Calculated properties

When Ca₆SSe₃Te₂ (space group C2/m, #12) is calculated with PET-OMAD-S (machine-learned potential), the atomic volume is 27 Å^3/atom.